First-principles data

- chalcopyrite SnMgAs₂ [I-42d, no. 122]: AFQMC on cohesion (against r²SCAN+rVV10) AFQMC correction to the cohesive energy -0.12 eV atom⁻¹
- BaLiP [P6₃/mmc, no. 194]: AFQMC on cohesion (against r²SCAN) AFQMC correction to the cohesive energy 0.00 eV atom⁻¹